Simulation summary

compound	space group	case	theory	remark	total energy with respect to the P-3m1 configuration with 29% unlike-atom pairs [meV per atom]
Ge2As2Te5	P3m1, No. 156	P3m1 order with 14% unlike pairs	MACE-MPA-0 (machine-learned potential)	doubtful: it includes the strain energy of another functional's geometry	5.419
Sc2Pb2Se5	P-3m1, No. 164	P-3m1 order with 43% unlike pairs	rev-vdW-DF2	-	27.34